DFT results

InCr4CoSe8 (I-4m2, tetragonal); HSE06; near-Fermi-level density of states (DOS, window half-width ≈ 0.4 eV): 0.256 states/eV per atom; degree of spin polarisation around E_F: 89.74 %; largest atomic spin magnetic moment: 3.271 Bohr magnetons
VW2CN2 (P-6m2, hexagonal), neutral vacant vanadium site, 24-atom simulation cell; BEEF-vdW; near-Fermi-level density of states (DOS, window half-width ≈ 0.4 eV): 0.353 states/eV per atom
Ti5Ru6Zn (C2/m, monoclinic), Mn on the Ti site (site 2 of 3), substituted fraction x = 1/10; HSE06; near-Fermi-level density of states (DOS, window half-width ≈ 0.4 eV): 0.346 states/eV per atom; degree of spin polarisation around E_F: -0.79 %; M_tot per cell: 2.709 Bohr magnetons; largest atomic spin magnetic moment: 3.793 Bohr magnetons
BiSbTe3 (C2/m); r2SCAN (remark: doubtful: it relaxed to a cell whose proportions differ from the given one's by over 8%); near-Fermi-level density of states (DOS, window half-width ≈ 0.4 eV): 0.200 states/eV per atom
Sc3HfSn2C2 (P3m1, trigonal); r2SCAN; near-Fermi-level density of states (DOS, window half-width ≈ 0.4 eV): 0.317 states/eV per atom
VW4Ge2Si8 (Fmm2), neutral W vacancy (next to 1 Ge and 9 Si), 45-atom cell; TM; near-Fermi-level density of states (DOS, window half-width ≈ 0.4 eV): 0.260 states/eV per atom
MnFe3Co (I4mm); r2SCAN; near-Fermi-level density of states (DOS, window half-width ≈ 0.4 eV): 0.581 states/eV per atom; degree of spin polarisation around E_F: 29.15 %; largest atomic spin magnetic moment: 2.809 Bohr magnetons
Sc2AgGa (Fm-3m), neutral Sc vacancy, 32-atom cell; PBEsol; near-Fermi-level density of states (DOS, window half-width ≈ 0.4 eV): 0.825 states/eV per atom
YbRu2Si2 (I4/mmm, tetragonal), neutral vacant Si site, 25-atom simulation cell; HSE06; near-Fermi-level density of states (DOS, window half-width ≈ 0.4 eV): 0.667 states/eV per atom
Ta3W2Mo (Pm, monoclinic), neutral vacant Ta site (next to 4 Mo, 4 Ta and 6 W), 36-atom simulation cell; PBEsol; near-Fermi-level density of states (DOS, window half-width ≈ 0.4 eV): 0.746 states/eV per atom
Mn4C (Pm-3m, cubic), Si on the C site, substituted fraction x = 1/7; PBEsol (remark: doubtful); near-Fermi-level density of states (DOS, window half-width ≈ 0.4 eV): 0.883 states/eV per atom; degree of spin polarisation around E_F: -35.93 %; M_tot per cell: 0.424 Bohr magnetons; largest atomic spin magnetic moment: 3.347 Bohr magnetons
Pt2Ag3 (P2/m, monoclinic); SOGGA; near-Fermi-level density of states (DOS, window half-width ≈ 0.4 eV): 0.516 states/eV per atom
Ag3SiTe4 (Pmn21); r2SCAN; near-Fermi-level density of states (DOS, window half-width ≈ 0.4 eV): 0.479 states/eV per atom
InCoSb (F-43m, cubic), neutral In on the Co site, 24-atom simulation cell; LDA; near-Fermi-level density of states (DOS, window half-width ≈ 0.4 eV): 0.493 states/eV per atom
Nb3S4 (P6_3/m, hexagonal); LAK; near-Fermi-level density of states (DOS, window half-width ≈ 0.4 eV): 0.403 states/eV per atom
Si4CGe3 (P3m1, trigonal), Sn on the C site, substituted fraction x = 1/4; GFN1-xTB (tight binding); near-Fermi-level density of states (DOS, window half-width ≈ 0.4 eV): 0.335 states/eV per atom
B2 VRu, Lu on the vanadium site, 12.5% Lu doping; PBEsol; near-Fermi-level density of states (DOS, window half-width ≈ 0.4 eV): 1.263 states/eV per atom
Zr4Ta2NbVGe4 (C2/m, monoclinic); r2SCAN; near-Fermi-level density of states (DOS, window half-width ≈ 0.4 eV): 0.513 states/eV per atom; ΔE_mix vs. Immm Zr2TaNbGe2 and Immm Zr2TaVGe2: 8.247 meV/atom
YNiCuSi2 (I-4m2, tetragonal), neutral Cu on the Ni site, 25-atom simulation cell; HSE06; near-Fermi-level density of states (DOS, window half-width ≈ 0.4 eV): 0.268 states/eV per atom
simple cubic polonium; HSE06; near-Fermi-level density of states (DOS, window half-width ≈ 0.4 eV): 0.532 states/eV per atom; single-crystal elastic constant C44: 2.53 GPa; Poisson's ratio (Voigt–Reuss–Hill average): 0.425
HfTiMn2Cu8Ga4 (I4/mmm, tetragonal); GAM; near-Fermi-level density of states (DOS, window half-width ≈ 0.4 eV): 0.334 states/eV per atom; degree of spin polarisation around E_F: 7.19 %; largest atomic spin magnetic moment: 3.887 Bohr magnetons
HfTiTe4 (P2/m, monoclinic), In on the Hf site, substituted fraction x = 1/4; r2SCAN+D3(BJ); near-Fermi-level density of states (DOS, window half-width ≈ 0.4 eV): 0.338 states/eV per atom
V2W5C2N5 (P3m1, trigonal), Mo on the W site (site 4 of 5), 6.67% Mo doping; optB86b-vdW; near-Fermi-level density of states (DOS, window half-width ≈ 0.4 eV): 0.340 states/eV per atom
MgLaIr2Ge2 (P-3m1, trigonal), Ca on the La site, substituted fraction x = 1/6; r2SCAN; near-Fermi-level density of states (DOS, window half-width ≈ 0.4 eV): 0.452 states/eV per atom